Computed values

At the PBEsol level, Ag5Ge2 (space group No. 166) ((10-10) plane strained biaxially by -1%) shows a strain normal to the (10-10) plane of 1.568 %.
According to PBEsol, NaCuTiN2 (space group P-4m2) (remark: without LO-TO splitting) has a top optical phonon of 545 cm⁻¹.